Computed values

VMo3Rh6 (P21/m)
functional: r²SCAN
bulk resistivity times mean free path along the axis where the product is largest: 24.6 ×10⁻¹⁶ Ω m²
degree of spin polarization of the current: 16 %

HoRh2B2C (I4/mmm)
functional: r²SCAN
bulk resistivity times mean free path along the axis where the product is largest: 15.2 ×10⁻¹⁶ Ω m²

Pd2Pt2Au3 (C2/m)
functional: r²SCAN
bulk resistivity times mean free path along the axis where the product is largest: 11.8 ×10⁻¹⁶ Ω m²

NbFeAl (P-62m)
functional: r²SCAN
bulk resistivity times mean free path along the axis where the product is largest: 137 ×10⁻¹⁶ Ω m²

Hf4Ti2Ga3C3 (C2/c)
functional: r²SCAN
bulk resistivity times mean free path along the axis where the product is largest: 65.1 ×10⁻¹⁶ Ω m²

CeYCu2Si2 (P-3m1)
functional: r²SCAN
bulk resistivity times mean free path along the axis where the product is largest: 93.2 ×10⁻¹⁶ Ω m²
degree of spin polarization of the current: 4 %

Hf2ZrZn (P2/m)
functional: r²SCAN
bulk resistivity times mean free path along the axis where the product is largest: 45.0 ×10⁻¹⁶ Ω m²

Ti3Ir2Pd (P4/mmm)
functional: r²SCAN
bulk resistivity times mean free path along the axis where the product is largest: 23.1 ×10⁻¹⁶ Ω m²
degree of spin polarization of the current: 16 %